Computed values

Crystal, Symmetry, Functional, Undoped thermopower S at 300 K with relaxation time inversely proportional to the DOS [μV/K], Undoped thermopower S at 600 K with relaxation time inversely proportional to the DOS [μV/K], Undoped thermopower S at 900 K with relaxation time inversely proportional to the DOS [μV/K]
La2GeI2, P-3m1, HSE06+SOC, -610, -444, -344